The etch reaction MnCl2(s) + 2 PEt3(g) → MnCl2(PEt3)2(g) of crystalline MnCl<sub>2</sub> (R-3m) was studied in ωB97M-V//r2SCAN+rVV10 (remark: only r2SCAN+rVV10 has a lab check's verdict), where its overall reaction energy per atom removed equals 0.06 eV. an N vacancy with added H near the interface of Si3N4 on the polar faces of GaN (6.0 Å into the GaN from interface 2, the N face, (000-1), of GaN against Si3N4) was studied in HISS (remark: one site in one model; not checked against measurements), where its binding energy (positive if bound) relative to a free H atom (charge +1 before and after) equals 1.24 eV, its binding energy (positive if bound) relative to a free H atom (charge 0 before and after) equals 2.42 eV, its binding energy (positive if bound) relative to a free H atom (charge -1 before and after) equals 1.86 eV and its binding energy (positive if bound) relative to a free H atom (Fermi level at the CBM of GaN) equals 2.06 eV. Within HSE06 on r2SCAN geometries, a Ga atom (bonded to 4 O at 1.81 to 1.90 Å) (the higher in coupling of 2 such) in amorphous In-Ga-O with In:Ga = 1:2 (defect-free, quenched sample 6) (remark: such values missed their lab check; a learned potential made the glass) is found to have a quadrupole coupling C_Q of ⁷¹Ga of -15.5 MHz. Within rev-vdW-DF2, IrF6 adsorbed on Al/Ir-terminated IrAl(110) precovered with 3.9 C2H5 per nm² (1.02 nm² cell) is found to have a shortest bond from adsorbate Ir to surface Ir of 2.82 Å, a shortest bond from adsorbate F to surface Al of 1.78 Å and a longest Ir-F bond length within the adsorbate of 2.27 Å. Within RPBE, the fcc Ir Σ9 (221)[1-10] symmetrical tilt grain boundary containing H (1.13 solute atoms per nm²) (remark: the same calculation in r2SCAN missed its lab check) is found to have a segregation energy from its most stable site in bulk Ir (negative if bound) (most stable site) of -0.78 eV. Within r2SCAN meta-GGA, an O atom (bonded to 2 In and 1 Ga; 1.91 Å from the defect) at interstitial H (charge -1; as a hydroxyl; nearest metals Ga at 2.5 Å, In at 2.6 Å, In at 2.7 Å, In at 3.0 Å and In at 3.2 Å) in a-InGaZnO (In:Ga:Zn = 2:3:1) (remark: not checked against measurements; a learned potential made the glass; it may ionize in a larger cell; metals trap two of the electrons, and in HSE06 such forms are almost never as stable as charge +1; without the cell's charged background, about 0.2 eV higher per unit of positive charge; with the core hole its sign may differ) is found to have an initial-state O 1s binding-energy shift (relative to its element's mean in the defect-free film) of -0.12 eV and an initial-state O 1s binding-energy shift (relative to the same atom without the defect) of -0.07 eV. A surface Ru atom (bonded to 6 Al and 4 Ru, and to C of the adsorbate; 0.1 Å above the adsorbate-free surface's top heavy atom; one of 4 alike) beside intact adsorbed MgCp2 on bare RuAl(110) (coverage 1.00 per nm²) was studied in r2SCAN ΔSCF on r2SCAN+rVV10 geometries (remark: its lab check passed, but had no case like this; partly dissociated, with a bond stretched by over 18%; its calibration, in a metal, may not carry over; at best metastable, as a reacted form is lower), where its core-level Ru 3d5/2 binding energy (from the Fermi level, calibrated to one measured line) equals 278.62 eV. A Zn atom (neighbours O at 1.98, 2.09 and 2.10 Å; H at 1.75 Å; nearest metal Ga at 2.74 Å; 1.68 Å from the defect) at an O vacancy holding one H (charge 0; as H on metal; the missing O was bonded to 2 Ga and 1 Zn; nearest metals Zn at 1.7 Å, Ga at 2.1 Å, Ga at 2.1 Å, Ga at 3.4 Å and Zn at 3.4 Å) in amorphous Ga-Zn-O with Ga:Zn = 1:2 was studied in LAK on r2SCAN geometries (remark: a learned potential made the glass; it may ionize in a larger cell; this form is never the stable one in HSE06), where its net s spin on the atom (in its PAW sphere) equals 0.007 electrons, its net p spin on the atom (in its PAW sphere) equals 0.013 electrons and its net d spin on the atom (in its PAW sphere) equals 0.013 electrons.